Computed values

GGA-PBEsol predicts that randomly placed Si vacancies in CoSi2 (space group Fm-3m) (12.1 per 100 lattice sites, or 18% of the Si sites) (remark: the lattice partly rebuilt itself on relaxing; a cell changed shape, which a film might not allow; not fully relaxed) has a closest Co···Co contact of 2.39 Å, a minimum Co–Si nearest-neighbor distance of 2.10 Å and a closest Si···Si contact of 2.35 Å.

GGA-PBEsol gives randomly placed Co vacancies in CoAl (space group Pm-3m) (6.1 per 100 lattice sites, or 12% of the Co sites) a closest Co···Co contact of 2.67 Å, a minimum Co–Al nearest-neighbor distance of 2.37 Å and a closest Al···Al contact of 2.63 Å.